With r²SCAN molecular dynamics, we obtain for the recoil ejection of Mg from the surface of initially bare MgO(100), then modified (O replaced by 2 Cl: 5.7 per nm²) (kick along the outward normal to the Mg atom, which has 6 Mg-Cl bonds to the surface and lies 1.42 Å below the highest atom, 1.41 nm² cell at 0 K) (remark: not checked against measurements) an outward kinetic energy left to the Mg once it has escaped (estimated after a recoil of 11.52 eV) of 0.18 eV and an outward kinetic energy left to the Mg once it has escaped (estimated after a recoil of 13.68 eV) of 2.92 eV.